GGA-PBEsol predicts that a manganese substitutional on cobalt in tetragonal dicobalt boride in I4/mcm (1 out of 16) has a substitutional energy of -0.17 eV.
r²SCAN predicts that an iridium substitutional on silicon in alpha-quartz silicon dioxide in P3221 (1 out of 9) has a substitutional energy of 10.24 eV.
BEEF-vdW predicts that a nickel substitutional on rhodium (site 1 of 2) in cubic Al16Rh7Ti6 in Fm-3m (1 out of 7) has a substitutional energy of 0.54 eV.
vdW-DF3-opt1 predicts that a gallium substitutional on platinum in orthorhombic Al3PtY4 in Pmm2 (1 out of 4) has a substitutional energy of 1.27 eV.
HSE06 predicts that a cobalt substitutional on germanium in thortveitite-type scandium pyrogermanate (1 out of 8) has a substitutional energy of 3.25 eV.
HSE06 predicts that Mg substituting for Ag in CaAgZnSi2 in I-4m2 (1 in 5) has a substitutional energy of -0.04 eV.
GGA-PBEsol predicts that a cadmium substitutional on gallium in trigonal Al3Ga2NiSc3 in P31m (1 out of 6) has a substitutional energy of 1.27 eV.
optPBE-vdW predicts that an arsenic substitutional on silicon in cubic IrSrSi in P213 (1 out of 8) (remark: doubtful: it includes the strain energy of another functional's geometry) has a substitutional energy of -0.26 eV.
GGA-PBEsol gives an antimony substitutional on chromium in cubic GaCr4W in F-43m (1 out of 16) a substitutional energy of 1.89 eV.
HSE06 predicts that a magnesium substitutional on zinc in hexagonal PbZnBa in P63/mmc (1 out of 8) (remark: doubtful: it includes the strain energy of another functional's geometry) has a substitutional energy of 0.02 eV.
HSE06 predicts that an iodine substitutional on selenium in orthorhombic Ca4SeTe3 in Cmmm (1 out of 4) has a substitutional energy of 1.81 eV.
HSE06 gives a lutetium substitutional on scandium in monoclinic AlScLa2O6 in P21/c (1 out of 4) (remark: doubtful: it includes the strain energy of another functional's geometry) a substitutional energy of 0.89 eV.